Simulation summary

effective-mass theory with HSE06 parameters and dopant level run on Ge-doped GaAs (1.3×10¹⁴ cm⁻³) under +0.315% strain finished: binding energy = 29.0 meV, rms radius = 3.42 nm
VASP (PBEsol) run on Si:Ga ([Ga] = 1×10¹³ cm⁻³, strain ε = +0.45%) finished: binding energy = 41.0 meV, freeze-out temperature = 48.0 K
VASP (PBEsol) run on Si with 1×10¹⁵ cm⁻³ B finished: binding energy = 40.3 meV, rms radius = 2.90 nm, freeze-out temperature = 71.2 K
effective-mass theory with HSE06 parameters and dopant level run on InP at strain ε = +0.6% (Cd content 1×10¹³ cm⁻³) finished: binding energy = 39.5 meV, rms radius = 2.55 nm
VASP (r²SCAN) run on GaP containing 1×10¹⁵ magnesium atoms per cm³ and subjected to +0.39% strain finished: binding energy = 46.7 meV, rms radius = 2.43 nm
VASP (PBEsol) run on GaP at strain ε = +0.6% (Be content 1×10¹³ cm⁻³) finished: binding energy = 43.0 meV, rms radius = 2.59 nm, freeze-out temperature = 49.7 K
VASP (PBEsol) run on +0.6% strained GaP with Zn doping of 2 × 10¹⁶ cm⁻³ finished: binding energy = 49.1 meV, rms radius = 2.31 nm
VASP (PBEsol) run on GaAs with 1.3×10¹⁴ cm⁻³ Cd at +0.315% strain finished: binding energy = 23.1 meV, rms radius = 4.23 nm, freeze-out temperature = 41.1 K
VASP (r²SCAN) run on +0.6% strained InP with Hg doping of 1 × 10¹⁶ cm⁻³ finished: binding energy = 61.6 meV, rms radius = 1.80 nm, freeze-out temperature = 140 K
VASP (PBEsol) run on Si with 3×10¹⁴ cm⁻³ As at −0.55% strain finished: binding energy = 37.2 meV, rms radius = 3.05 nm, freeze-out temperature = 53.9 K
VASP (r²SCAN) run on GaAs containing 8×10¹⁵ silicon atoms per cm³ and subjected to +0.35% strain finished: binding energy = 25.0 meV, rms radius = 3.87 nm, freeze-out temperature = 76.3 K
VASP (r²SCAN) run on InP at strain ε = +0.3% (Ge content 1×10¹³ cm⁻³) finished: binding energy = 100 meV, rms radius = 1.35 nm, freeze-out temperature = 100 K
VASP (PBEsol) run on GaP with 2×10¹⁶ cm⁻³ Cd at +0.6% strain finished: binding energy = 57.5 meV, rms radius = 2.03 nm
VASP (r²SCAN) run on C-doped InP (2×10¹⁴ cm⁻³) under +0.6% strain finished: binding energy = 37.1 meV, rms radius = 2.70 nm, freeze-out temperature = 58.9 K
VASP (r²SCAN) run on Si:Al ([Al] = 1×10¹³ cm⁻³, strain ε = +0.5%) finished: binding energy = 38.7 meV, rms radius = 2.73 nm
VASP (r²SCAN) run on InP containing 1.2×10¹⁵ zinc atoms per cm³ and subjected to +0.52% strain finished: binding energy = 38.9 meV, rms radius = 2.60 nm, freeze-out temperature = 74.9 K